CsCl-type LaTl (space group Pm-3m) by r2SCAN => 1D u_rms(La) at 298 K 0.138 Å, 1D u_rms(Tl) at 298 K 0.157 Å